Simulation summary

We ran HSE06 on a Ga vacancy near the Al2SiO5/GaN(0001) interface (GaN side of interface 1, the Ga-face (0001) of GaN facing Al2SiO5, 0.8 Å in, 3 N and 1 O neighbours) (remark: one site in one model; a metastable level; a broken-symmetry spin state; this method missed its lab check) and found that its transition level above valence band of amorphous Al2SiO5 (0/-1) is 2.09 eV and its transition level below conduction band of amorphous Al2SiO5 (0/-1) is 3.63 eV.